crystal & system & method & remark & result \\
\hline
Hf(HBr)NBr3 adsorbed on HfN(100) exposing both Hf and N atoms & - & RPBE//rev-vdW-DF2 & the same calculation in rev-vdW-DF2 missed its lab check; the program warned about an electronic state & formation energy (against Hf(s), HBr(g), NH3(g) and H2(g)) -6.90 eV \\
CCHCH(C)O(ads) on Ru(0001) & - & RPBE//rev-vdW-DF2 & the same calculation in rev-vdW-DF2 missed its lab check & formation energy (against CH4(g), H2O(g) and H2(g)) 6.35 eV \\
BBB(ads) on Ir(211) & - & optB88-vdW//rev-vdW-DF2 & the same calculation in rev-vdW-DF2 missed its lab check & formation energy (against BH3(g) and H2(g)) -4.00 eV \\
oxygen interstitial defect in amorphous In-Ga-Zn oxide of metal composition In:Ga:Zn = 2:1:2 & where the defect of charge 0 is a peroxide species, first O coordinated to Zn at 2.00 Å and In at 2.14 Å, second to Zn at 1.93 Å and In at 2.27 Å, E_F at the bottom of the conduction band, with respect to 1/2 O2 & HISS & a learned potential made the glass; not checked against measurements, and a related check on crystals missed; a single hole may be bound too weakly; one site in one model & formation energy (charge -1) 0.07 eV \\
CHCHCHCHCHO(ads) on Co(0001) & - & r²SCAN+rVV10//rev-vdW-DF2 & the same calculation in rev-vdW-DF2 missed its lab check & formation energy (against CH4(g), H2O(g) and H2(g)) 5.40 eV \\
substitutional fluorine impurity (F_O) in amorphous In-Ga-Zn-O of composition In:Ga:Zn = 10:1:1 & at an O site with original In–O bond lengths of 2.09, 2.15 and 2.18 Å, E_F at the CBM, referenced to ½F2 and ½O2 & HISS & a learned potential made the glass; not checked against measurements; one site in one model & formation energy (charge +1) -1.14 eV \\
oxygen interstitial defect in amorphous In-Ga-Zn oxide of metal composition In:Ga:Zn = 2:1:3 & at a site where it rests at charge 0 as a peroxide ion, with O bonded to Zn at 1.99 Å, Zn at 2.01 Å, Zn at 2.41 Å, and O bonded to Zn at 2.05 Å, Zn at 2.18 Å, In at 2.27 Å, Fermi level at the conduction band minimum, against ½O2 & HISS & a learned potential made the glass; not checked against measurements, and a related check on crystals missed; a single hole may be bound too weakly; one site in one model & formation energy (charge -1) 0.15 eV \\
Rh(CH3NC(CH3)NCH2) adspecies on (110)-oriented RhAl ending in a mixed Al/Rh layer & - & optB88-vdW//rev-vdW-DF2 & the same calculation in rev-vdW-DF2 missed its lab check & formation energy (against Rh(s), CH4(g), NH3(g) and H2(g)) 4.36 eV \\
self-adatom on the (311) surface of face-centered cubic copper & unreconstructed surface & r²SCAN & not checked against measurements & formation energy (against the bulk) 0.23 eV \\
interstitial O2 molecule in a-InGaO with In:Ga = 2:1 & relative to O2 gas with E_F at the conduction band minimum, for a void-adjacent site whose q = 0 configuration is triplet O2 with neither O metal-bound & HSE & a learned potential made the glass; not checked against measurements, and a related check on crystals missed; without dispersion; one site in one model; includes a lasting rearrangement of the glass & formation energy (charge -2) 0.89 eV \\
Si-terminated TiSi(210) (lattice constants b < c < a) with adsorbed SiIN(CH3)2 & - & RPBE//rev-vdW-DF2 & the same calculation in rev-vdW-DF2 missed its lab check & formation energy (against CH4(g), NH3(g), SiH4(g), HI(g) and H2(g)) 1.04 eV \\
N occupying the oxygen site in a-InGaZnO4 & O site originally coordinated by Ga (1.89 Å), Zn (1.95 Å) and In (2.12 Å), E_F at the CBM, referenced to ½N2 and ½O2 & HSE & a learned potential made the glass; not checked against measurements, and a related check on crystals missed; a single hole may be bound too weakly; one site in one model & formation energy (charge 0) 4.74 eV \\
interstitial O2 molecule in amorphous In-Ga-Zn oxide (In:Ga:Zn = 1:3:2) & mean of sites neighboring voids, ε_F at the CBM, chemical potential set by O2 gas & r²SCAN & a learned potential made the glass; not checked against measurements, and a related check on crystals missed; without dispersion & formation energy (charge 0) 0.62 eV; formation energy (charge -1) 0.11 eV; formation energy (charge -2) -0.38 eV \\
CH2C(C)CH adsorbed on Al-terminated RuAl(100) precovered with 1.9 tmm per nm² & 1.07 nm² cell, tmm: trimethylenemethane & r²SCAN+rVV10//rev-vdW-DF2 & the same calculation in rev-vdW-DF2 missed its lab check on clean surfaces & formation energy (against CH4(g) and H2(g)) 6.63 eV; change in adsorption energy from the clean surface (positive if weaker) -0.05 eV \\
SiHF2(ads) on Mo(110) & - & r²SCAN+rVV10//rev-vdW-DF2 & the same calculation in rev-vdW-DF2 missed its lab check & formation energy (against HF(g), SiH4(g) and H2(g)) -4.44 eV \\
SiIN(CH3)2 adsorbed on Si-terminated ZrSi2(021) (axes c < a < b) & - & rev-vdW-DF2 & this method missed its lab check & formation energy (against CH4(g), NH3(g), SiH4(g), HI(g) and H2(g)) -0.56 eV \\